Computed values

| compound | space group | theory | energy of mixing from ZrO2 and HfO2 in the Pca21 structure [meV/atom] |
|---|---|---|---|
| HfZrO₄ | Pc | GGA-PBEsol | 0.135 |